Computed values

We ran DFT (LDA) on iodine on the selenium site (3-fold site) in GeSb₂SeTe₃ (No. 6) (1/4 substitution) and found that its computed largest gap near EF is 0.315 eV and its computed gap between the highest occupied and lowest unoccupied levels is 0.000 eV.